{"compound": "rock-salt InAs", "system": "(001) face, slab thickness = 11.3 Å", "method": "DFT (PBEsol)", "remark": "doubtful", "average DOS within approximately ±0.2 eV of the Fermi level [states/eV per atom]": 0.522}
{"compound": "Ti3Cu4Al2", "space_group": "P-3m1", "method": "HSE06 hybrid DFT", "average DOS within approximately ±0.2 eV of the Fermi level [states/eV per atom]": 0.292, "spin polarization near the Fermi level [%]": -13.72, "maximum atom-resolved spin moment [Bohr magnetons]": 0.976}
{"compound": "Zr2PtGe", "space_group": "P21/m", "method": "r2SCAN+SOC", "average DOS within approximately ±0.2 eV of the Fermi level [states/eV per atom]": 0.678}
{"compound": "Ca2LaZn3", "space_group": "P4/mmm", "system": "(110) face, slab thickness = 10.2 Å", "method": "HSE12s", "average DOS within approximately ±0.2 eV of the Fermi level [states/eV per atom]": 0.760}
{"compound": "NiAu4", "space_group": "I4/m", "system": "(110) face, slab thickness = 13.4 Å", "method": "WC", "average DOS within approximately ±0.2 eV of the Fermi level [states/eV per atom]": 0.551}
{"compound": "Fe4Pd4Ni", "space_group": "I4/mmm", "method": "DFT (PBEsol)", "average DOS within approximately ±0.2 eV of the Fermi level [states/eV per atom]": 0.972, "spin polarization near the Fermi level [%]": -68.68, "maximum atom-resolved spin moment [Bohr magnetons]": 2.891}
{"compound": "AgBiSTe", "space_group": "P4/nmm", "method": "DFT-LDA", "average DOS within approximately ±0.2 eV of the Fermi level [states/eV per atom]": 0.118}
{"compound": "RhNbSe2Te2", "space_group": "Pm", "method": "DFT-LDA", "average DOS within approximately ±0.2 eV of the Fermi level [states/eV per atom]": 0.200}
{"compound": "CoPt2Ni3", "space_group": "P-3m1", "method": "HSE06 hybrid DFT", "average DOS within approximately ±0.2 eV of the Fermi level [states/eV per atom]": 0.282, "spin polarization near the Fermi level [%]": -8.59}
{"compound": "Rh2AgGa2", "space_group": "P4/mbm", "system": "(100) face, slab thickness = 3.5 Å", "method": "DFT (PBEsol)", "average DOS within approximately ±0.2 eV of the Fermi level [states/eV per atom]": 0.466}
{"compound": "NiCu2Al", "space_group": "I4/mmm", "system": "(100) face, slab thickness = 7.0 Å", "method": "vdW-DF2", "average DOS within approximately ±0.2 eV of the Fermi level [states/eV per atom]": 0.440}
{"compound": "PdAu2Al6", "space_group": "Immm", "method": "r2SCAN+rVV10", "average DOS within approximately ±0.2 eV of the Fermi level [states/eV per atom]": 0.311}
{"compound": "ZrTiAg", "system": "thin (101)-oriented layer, t ≈ 10 Å, outermost Ag atoms replaced with Li", "method": "DFT (PBEsol)", "average DOS within approximately ±0.2 eV of the Fermi level [states/eV per atom]": 1.217, "spin polarization near the Fermi level [%]": 0.77, "maximum atom-resolved spin moment [Bohr magnetons]": 0.406}
{"compound": "MnFeAl", "space_group": "P4/nmm", "system": "(100) face, slab thickness = 5.6 Å", "method": "r2SCAN meta-GGA", "average DOS within approximately ±0.2 eV of the Fermi level [states/eV per atom]": 0.466, "spin polarization near the Fermi level [%]": -23.38, "maximum atom-resolved spin moment [Bohr magnetons]": 4.076}
{"compound": "Sc3Pt4In", "space_group": "R-3m", "system": "(10-10) face, slab thickness = 4.0 Å", "method": "r2SCAN+SOC", "average DOS within approximately ±0.2 eV of the Fermi level [states/eV per atom]": 0.609}
{"compound": "Ir3Cu2", "space_group": "R-3m", "method": "optB88-vdW", "average DOS within approximately ±0.2 eV of the Fermi level [states/eV per atom]": 0.931}
{"compound": "Ti2TaIr", "space_group": "P4/mmm", "system": "(110) surface, 4.4 Å film", "method": "v2-sregTM", "average DOS within approximately ±0.2 eV of the Fermi level [states/eV per atom]": 0.987}
{"compound": "SmCoSb2", "space_group": "P4/nmm", "method": "vdW-DF2", "average DOS within approximately ±0.2 eV of the Fermi level [states/eV per atom]": 1.705, "spin polarization near the Fermi level [%]": 72.58, "maximum atom-resolved spin moment [Bohr magnetons]": 5.370}
{"compound": "Ag2Nb3Se6Te", "space_group": "Amm2", "system": "(010) face, slab thickness = 5.1 Å", "method": "optB88-vdW", "average DOS within approximately ±0.2 eV of the Fermi level [states/eV per atom]": 0.476}
{"compound": "BaAg2Al2", "space_group": "P4/nmm", "system": "(100) face, slab thickness = 6.9 Å", "method": "r2SCAN meta-GGA", "average DOS within approximately ±0.2 eV of the Fermi level [states/eV per atom]": 0.613}
{"compound": "MnFe2Co8Ni", "space_group": "Cmm2", "system": "(010) face, slab thickness = 5.2 Å", "method": "HSE06 hybrid DFT", "average DOS within approximately ±0.2 eV of the Fermi level [states/eV per atom]": 0.271, "spin polarization near the Fermi level [%]": -0.07, "maximum atom-resolved spin moment [Bohr magnetons]": 3.735}
{"compound": "Ga7Al3", "space_group": "C2/m", "method": "rev-vdW-DF2", "average DOS within approximately ±0.2 eV of the Fermi level [states/eV per atom]": 0.368}
{"compound": "TiAu4", "space_group": "I4/m", "system": "(100) surface, 6.5 Å film", "method": "r2SCAN+SOC", "average DOS within approximately ±0.2 eV of the Fermi level [states/eV per atom]": 0.691}
{"compound": "SrAg2Al2", "space_group": "I4/mmm", "system": "(100) face, slab thickness = 4.3 Å", "method": "DFT-LDA", "remark": "doubtful", "average DOS within approximately ±0.2 eV of the Fermi level [states/eV per atom]": 0.741}
{"compound": "Nb6PtGa", "space_group": "I4/mmm", "system": "(100) face, slab thickness = 11.9 Å", "method": "SG4", "average DOS within approximately ±0.2 eV of the Fermi level [states/eV per atom]": 1.053}
{"compound": "Heusler MgNi2In", "system": "(110) face, slab thickness = 6.5 Å", "method": "MGGAC", "average DOS within approximately ±0.2 eV of the Fermi level [states/eV per atom]": 0.631}
{"compound": "Ca2LaIr", "space_group": "Pnma", "system": "(100) surface, 11.3 Å film", "method": "vdW-DF-cx", "average DOS within approximately ±0.2 eV of the Fermi level [states/eV per atom]": 0.965}
{"compound": "Ir5Rh", "space_group": "Amm2", "system": "(110) face, slab thickness = 4.6 Å", "method": "DFT (PBEsol)", "remark": "doubtful", "average DOS within approximately ±0.2 eV of the Fermi level [states/eV per atom]": 1.556}
{"compound": "Fe4Ni3", "space_group": "R3m", "system": "(11-20) surface, 6.2 Å film", "method": "DFT (PBEsol)", "average DOS within approximately ±0.2 eV of the Fermi level [states/eV per atom]": 1.003, "spin polarization near the Fermi level [%]": -59.24, "maximum atom-resolved spin moment [Bohr magnetons]": 2.968}
{"compound": "Fe3Ge", "space_group": "Fm-3m", "system": "(110) surface, 6.0 Å film", "method": "DFT (PBEsol)", "average DOS within approximately ±0.2 eV of the Fermi level [states/eV per atom]": 1.011, "spin polarization near the Fermi level [%]": -36.48, "maximum atom-resolved spin moment [Bohr magnetons]": 2.537}
{"compound": "PtTe2", "space_group": "P63mc", "system": "atomically thin sheet, 4 layers thick", "method": "rev-vdW-DF2", "average DOS within approximately ±0.2 eV of the Fermi level [states/eV per atom]": 0.317}
{"compound": "NbAu2", "space_group": "I4/mmm", "system": "(001) face, slab thickness = 12.1 Å", "method": "rVV10+SOC", "remark": "doubtful", "average DOS within approximately ±0.2 eV of the Fermi level [states/eV per atom]": 0.842}